Simulation summary

According to HSE06, SnHfSi₂O₈ (Cm) (remark: doubtful: it includes the strain energy of another functional's geometry) has an energy relative to the Pm order with 22% unlike pairs of -9.029 meV/atom. According to PET-OMat-S (machine-learned potential), Ge₄S₂SeTe (Pm) (Pm-type order, 67% pairs of dissimilar atoms) (remark: doubtful: it includes the strain energy of another functional's geometry) has an energy relative to the Pm order with 22% unlike pairs of 0.226 meV/atom.